DFT results

formula & space group & system & method & remark & result \\
\hline
VFeCoGa & F-43m, cubic & +1.6% strain along [001], no Poisson relaxation & r²SCAN & doubtful & electronic density of states near the Fermi level (within about 0.2 eV) 0.682 states/eV per atom; average v$_{F}$ 2.101 10⁵ m/s; degree of spin polarisation around E$_{F}$ 30.97 %; largest local spin magnetic moment μ$_{spin}$ 1.344 μ_B; strain energy E$_{s}$ 1.917 meV per atom; uniaxial stress (tension positive) 3.327 GPa \\
GdZnAsO & P4/nmm, tetragonal & - & r²SCAN & - & calculated band-gap energy 1.25 eV \\
ScAgO$_{2}$ & P6$_{3}$/mmc, hexagonal & - & PET-MAD-S 1.6 (machine-learned potential) & - & elastic stiffness coefficient c$_{44}$ 8.75 GPa; Poisson's ratio (Voigt–Reuss–Hill average) 0.371 \\
CsPbGeO3F & P-6m2 & - & SevenNet-0+D3(BJ) (machine-learned potential) & - & lowest zone-centre optic mode frequency (negative when imaginary) -198.7 cm⁻¹ \\